DFT results

hybrid DFT (HSE06) run on baddeleyite (zirconia), Sc–Ca defect pair (Sc_Zr–Ca_Zr) finished: association energy (positive if bound) for EF at midgap = -0.29 eV, association energy (positive if bound) for EF at the CBM = -0.29 eV
hybrid DFT (HSE06) run on quartz (silica) (space group P3221, #154), N–Al defect pair (N_O–Al_Si) finished: association energy (positive if bound) for Al_Si× + N_O• → (Al_Si–N_O)• = 1.79 eV, association energy (positive if bound) for Al_Si× + N_O× → (Al_Si–N_O)× = 1.60 eV, association energy (positive if bound) for Al_Si′ + N_O× → (Al_Si–N_O)′ = -0.18 eV, association energy (positive if bound) for Al_Si′ + N_O′ → (Al_Si–N_O)′′ = -2.04 eV